DFT results

With r2SCAN, we obtain for the (11-20) surface of PtNiF2 (space group R-3m) (film 4.2 angstroms in thickness) a largest on-site spin moment of 1.736 Bohr magnetons.
With r2SCAN, we obtain for the (010) surface of CuHgO2 (space group C2/m) (film 6.0 angstroms in thickness) a largest on-site spin moment of 0.281 Bohr magnetons.
Calculations on the (110) surface of TiAu2Al (space group P4/mmm) (film 8.6 angstroms in thickness) with PBEsol yield a largest on-site spin moment of 0.980 Bohr magnetons.
Calculations on the (001) surface of SrReF6 (space group Fm-3m) (film 13.0 angstroms in thickness) with LDA yield a largest on-site spin moment of 2.173 Bohr magnetons.
Calculations on Cl_O in Ca3BSbO3 (space group P63/mmc) (1-in-18 replacement) with PBEsol yield a largest on-site spin moment of 0.029 Bohr magnetons.
Calculations on VTaO4 (space group P2/c) with MS-B86bl yield a largest on-site spin moment of 1.844 Bohr magnetons.
Calculations on Mg2NiBr6 (space group C2/m) with r²SCAN+rVV10 yield a largest on-site spin moment of 1.552 Bohr magnetons.
Calculations on the (11-20) surface of KPrO2 (space group R-3m) (3.6 Å film) with HSE06 (remark: doubtful: the result may have an error that comes from the set-up or the analysis) yield a largest on-site spin moment of 1.799 Bohr magnetons.
With r2SCAN, we obtain for the (100) surface of Ti2VO6 (space group Pnnm) (4.7 Å film) a largest on-site spin moment of 0.721 Bohr magnetons.
With PBEsol, we obtain for iron(III) tantalate (FeTaO4) (space group C2/m) a largest on-site spin moment of 4.002 Bohr magnetons and a median optical transition energy of 5.384 eV. As measured, FeTaO4 (P42/mnm) has an ordered moment of 2.96 μB (for Fe, 77 K).
With HSE06, we obtain for the (111) surface of Rb2MnI6 (space group Fm-3m) (film 6.4 angstroms in thickness) a largest on-site spin moment of 4.003 Bohr magnetons.
With r2SCAN, we obtain for GdTlTe2 (space group R-3m) a largest on-site spin moment of 6.784 Bohr magnetons.
Calculations on LiMnZrS4 (space group Imma) with LDA yield a largest on-site spin moment of 3.654 Bohr magnetons.
With PBEsol+U+D3(BJ), we obtain for NpOSe (space group P4/nmm) a largest on-site spin moment of 2.897 Bohr magnetons.
Calculations on a 2D sheet of HoSI (space group Pmmn) (1 ML) with optPBE-vdW yield a largest on-site spin moment of 3.724 Bohr magnetons.
Calculations on neutral v_Mo in TiMo2NbS8 (space group Imm2) (24 atoms/cell) with HSE06+D3(BJ) yield a largest on-site spin moment of 0.446 Bohr magnetons.